{"compound": "Mg2Ga2O5", "space_group": "C2/m", "method": "G0W0@r2SCAN, before the exciton", "calculated E_g (G0W0, no excitonic correction) [eV]": 5.16}
{"compound": "defect chalcopyrite CdGa2Se4", "space_group": "I-4", "method": "G0W0@r2SCAN, before the exciton", "calculated E_g (G0W0, no excitonic correction) [eV]": 2.80}